Calculations on tetragonal Ga₇NP₆ (I4̄m2) with GGA-PBEsol yield a volume of 18.6 Å³/atom.